Computed values

## gas-phase dissociative ionization e⁻ + HfCpCl → HfCp + Cl⁺ + 2 e⁻
PBE0-D3(BJ)//ωB97X-D3(BJ) results
remark: not checked against measurements; a ground state's spin is unsure
thermochemical threshold at 0 K: 18.44 eV

## V_O near the Al₂O₃/Al₀.₂₅Ga₀.₇₅N(0001) interface, 3.6 Å into amorphous Al₂O₃ from interface 1 (Ga face, (0001), of Al₀.₂₅Ga₀.₇₅N), site bonded to 3 Al, E_F at the Al₀.₂₅Ga₀.₇₅N VBM, relative to O₂ molecules
r2SCAN meta-GGA results
remark: one site in one model; includes a wider rearrangement of the stack; not converged with the cell's size; not checked against measurements
formation energy, charge state +1: 4.02 eV